Task: estimate the rSCAN result for rhombohedral CoPtSe$_{2}$ [R$\bar{3}$m] (remark: doubtful: it includes the strain energy of another functional's geometry).
Answer: formation energy -0.11 eV per atom

Task: estimate the SevenNet-0 (machine-learned potential) result for tetragonal MgCs$_{3}$Br$_{5}$ [I4/mcm].
Answer: formation energy -1.84 eV per atom

Q: What does r2SCAN+D3(BJ) give for antifluorite SnMg$_{2}$?
A: The calculated band gap is 0.26 eV.
Experimentally, it has a band gap of 0.35 eV (antifluorite, 0 K).

Task: estimate the TPSS result for monoclinic Ni$_{2}$PdPtGe$_{4}$ [Pm] ((001) plane strained biaxially by +2%, remaining dimensions unchanged) (remark: doubtful: the average over energy may be far from the value at the Fermi level itself, and can even change the other way).
Answer: density of states within about 0.2 eV of the Fermi level 0.310 states/eV per atom